First-principles data

formula & space group & method & volume [Å³ per atom] \\
\hline
Sr2Ir4Sn3Bi & P-4m2 & r²SCAN & 22.7 \\
tetragonal intermetallic Ca5Ga & P4/mmm & r²SCAN & 36.4 \\
tetragonal Hf2Pt2AlSb (hafnium platinum aluminum antimonide) & I-42d & r²SCAN & 20.5 \\
tetragonal intermetallic Y3ScIn4 & P4/mmm & r²SCAN & 25.4 \\
tetragonal C8H24MnN2Se10Sn4 & I-4 & r2SCAN+rVV10 & 15.1 \\
hexagonal Zr6RuGe2 (zirconium ruthenium germanide) & P-62m & r²SCAN & 20.1 \\
tetragonal intermetallic Mg2AgZn & P4/mmm & r²SCAN & 17.7 \\
monoclinic Cs2LiNiF6 (cesium lithium nickel fluoride) & C2/m & r2SCAN+U & 16.6 \\